DFT results

RPBE run on ZrPbGeSiO8 [I-4] (remark: doubtful: it includes the strain energy of another functional's geometry) finished: ΔH_mix relative to Zr2GeSiO8 (I-4) and Pb2GeSiO8 (I-4) = -5.187 meV atom⁻¹